Computed values

Task: estimate the RPBE//rev-vdW-DF2 result for the elementary step Al(CH3O)(CH3)2* → Al(CH3O)(CH3)* + CH3* on the Al-terminated D0₂₃-ZrAl3(110) slab (remark: no saddle, as the path falls straight to the products; the top lies below the separated reactants or products).
Answer: energy of the proposed path's top above the adsorbed reactant -0.08 eV and energy of the proposed path's top relative to the gas-phase reactant -1.03 eV

Q: What does rev-vdW-DF2 give for the reaction Ni(acac)2* → Ni(acac)* + acac* on Ni/Si-terminated NiSi(111) precovered with 3.9 I per nm² (1.54 nm² cell, acac: acetylacetonate) (remark: this method missed its lab check on clean surfaces' barriers; no saddle, and the path may rise further; DFT didn't follow the whole path)?
A: The energy of the proposed path's top above the adsorbed reactant is 0.31 eV and the energy of the proposed path's top relative to the gas-phase reactant is -1.75 eV.

Q: What does r²SCAN+rVV10//rev-vdW-DF2 give for HI* dissociation into H* and I* on CH2CHCH2-covered Ir(111) (CH2CHCH2 coverage 2.9 nm⁻²) (surface cell area 1.03 nm²) (remark: the same calculation in rev-vdW-DF2 missed its lab check on clean surfaces' barriers; an adsorbed state may be short-lived; no saddle, as the path falls straight to the products)?
A: The energy of the proposed path's top above the adsorbed reactant is 0.04 eV.

Task: estimate the rev-vdW-DF2 result for the reaction Al(hfac)(CH3)2* → Al(CH3)2* + hfac* on Al/Cu-terminated θ-CuAl2(101) (hfac: hexafluoroacetylacetonate) (remark: this method missed its lab check; no saddle, and the path may rise further).
Answer: energy of the proposed path's top above the adsorbed reactant 0.82 eV and energy of the proposed path's top relative to the gas-phase reactant -0.94 eV